Computed values

PBEsol ΔSCF on r2SCAN+rVV10 geometries run on fluorinated m-HfO2(001) with 7.6 bridging F/nm², surface Hf atom (bonded to 4 O and 2 F, and to O of the adsorbate; 1.1 Å below the adsorbate-free surface's top heavy atom) beside intact adsorbed CO2, adsorbed at a surface density of 0.95 × 10¹⁴ per cm² (remark: its lab check passed, but had no case like this; one of several forms of this termination; the surface is metastable, as it has a lower form; its calibration, in a metal, may not carry over; less sure for a transition metal in a compound) finished: BE(Hf 4f7/2) relative to E_vac of the surface prior to adsorption (single-line experimental calibration) = 22.39 eV